Calculated properties

1. tetragonal YTiNbIr₂ (I4̄m2), (100)-oriented surface, 6.5 Å film: MS-PBEl work function φ 3.99 eV
2. monoclinic ordered Zr₀.₅Ti₀.₅Se₂ (P2/m), Sn at the Se position (next to 1 Ti and 2 Zr), 1 in 16: r2SCAN+rVV10 length of lattice vector a 6.299 angstrom, lattice parameter b 3.625 angstrom, lattice parameter c 6.294 angstrom, average distance from the dopant site to its 3 nearest neighbors 2.918 angstrom, change in average atomic volume 0.486 %
3. tetragonal SrCo₂Ga₂ (I4/mmm), (100)-oriented surface, 6.2 Å film: PBEsol work function φ 3.61 eV
4. tetragonal TiFe₂In (P4/mmm), (110)-oriented surface, 6.4 Å film: PBEsol (remark: doubtful) magnetization M 0.70 Bohr magnetons per atom
5. Sc7AlN8 (R-3m): HSE06 E_form -1.97 eV atom⁻¹
6. zinc-blende SiC, vanadium at the Si position, 1 in 27: HSE06 calculated gap between the highest occupied and lowest unoccupied levels 1.392 eV, total spin moment per cell 1 μ_B, maximum spin magnetic moment on a single atom 1.009 μ_B
7. hexagonal HfV₆P₄ (P6̄m2), neutral Hf-on-vanadium antisite (4-fold site), 33-atom cell: BLYP electronic density of states near the Fermi level (within about 0.4 eV) 0.841 states/eV per atom
8. MnSnS₄, sheet: r2SCAN maximum spin magnetic moment on a single atom 3.205 μ_B
9. monoclinic Na₂Li₂HfO₄ (C2/m), (001)-oriented surface, 12.2 Å film: HSE06 ionisation energy 5.14 eV
10. triclinic K₄AsP₃H₄ (P1): PBEsol average As nearest-neighbor distance 1.569 angstrom
11. thortveitite-type Sc₂Ge₂O₇, (110)-oriented surface, 5.1 Å film: PBEsol electron affinity χ 3.39 eV
12. InAlPAs (P1), neutral P vacancy (next to 3 Al and 1 In), 32-atom cell, from the pure elements: SevenNet-0 (machine-learned potential) ΔEf 2.99 eV
13. IrNi5 (Amm2): PBEsol isotropic aggregate VP 5.512 km/s, transverse wave speed cT in a polycrystalline solid 2.740 km/s, elastic Debye temperature θD 409.5 K
14. tetragonal Cs₂MgSnTe₄ (I4̄2m), (100)-oriented surface, 13.6 Å film: HSE06 calculated E_gap 2.23 eV
15. tetragonal YZrSb (I4/mmm), neutral Y monovacancy, 30-atom cell: PBEsol electronic density of states near the Fermi level (within about 0.4 eV) 0.902 states/eV per atom
16. monoclinic MoSi₃C₄ (Cm), (010)-oriented surface, 7.7 Å film: PBEsol work function φ 4.63 eV
17. LaRhNiSnAs (P4/nmm), (100) surface, 6.4 Å film: HSEsol (remark: doubtful: the cell's symmetry or starting geometry may have kept it from a lower structure) work function φ 3.98 eV
18. rhombohedral Sr₄Pt₂Au (R3̄m): SCAN+rVV10 electronic density of states near the Fermi level (within about 0.2 eV) 0.576 states/eV per atom
19. MnCoSn4 (I422), (100) surface, 12.9 Å film: r2SCAN electronic density of states near the Fermi level (within about 0.2 eV) 0.538 states/eV per atom, spin polarization near EF -25.57 %, maximum spin magnetic moment on a single atom 4.029 μ_B
20. orthorhombic Ba₅P₄ (Cmce), Cs at the Ba position (14-fold site), 1 in 20: PBEsol substitution energy E_sub 1.60 eV
21. rhombohedral ordered Mg₀.₂Cd₀.₄Zn₀.₄Se (R3m), (112̄0)-oriented surface, 8.3 Å film: HSE06 specific surface energy 0.32 J m⁻²
22. CsBH₄, (001) film, about 14 Å thick (on the ordered crystal's own axes), with Cl for the outermost H: HISS calculated E_gap 2.95 eV
23. Ta2PdS6 (C2/m), Cl substituting for S (site 2 of 3), 1 in 18: PBEsol+DMFT maximum PM-phase persistent d-shell moment 0.035 μ_B, maximum equal-time d-shell moment 0.853 μ_B
24. VCdI₄, neutral Cd monovacancy in a sheet, 36-atom cell: HSE06 (remark: doubtful) calculated largest energy gap near the Fermi level 0.831 eV, calculated gap between the highest occupied and lowest unoccupied levels 0.831 eV
25. rhombohedral Pt₃Se₄ (R3̄m), neutral Pt monovacancy (next to 6 Se), 28-atom cell: r2SCAN+rVV10 electronic density of states near the Fermi level (within about 0.4 eV) 0.422 states/eV per atom
26. tetragonal Nb₃B₂ (P4/mbm): HSEsol electronic density of states near the Fermi level (within about 0.4 eV) 0.236 states/eV per atom
27. SrPdMnGe2 (I-4m2): HISS calculated E_gap 0.00 eV
28. Ti5Re2Mo (Pmm2): PET-OMAD-S (machine-learned potential) volume 15.5 Å^3/atom
29. triclinic TaMo₃Se₇Cl (P1), middle pair: rVV10 electronic density of states near the Fermi level (within about 0.4 eV) 0.549 states/eV per atom
30. monoclinic ordered BiSbS₁.₅Te₁.₅ (P2/m): TASK calculated minimum vertical band gap 0.620 eV
31. tetragonal Ba₃Mg₄La (P4/mmm): PBEsol (remark: without LO-TO splitting) highest optical phonon frequency at Γ 176 cm-1
32. tetragonal Fe₃Co₃Pt₂Ni₂ (P4mm): SevenNet-l3i5 (machine-learned potential) wavenumber of the lowest-lying optical phonon at the Brillouin zone centre (negative if imaginary) 58.73 cm-1